DFT results

We ran PET-OMat-S (machine-learned potential) on Cd3BeTe3S (space group Cm, no. 8) and found that its volume is 29.6 Å³/atom.

We ran DFT-PBEsol on TaZr2C2 (space group C2/c, no. 15) (constrained to the Ti2TaC2 lattice) and found that its phonon-limited resistivity at 300 K is 21.3 μΩ cm.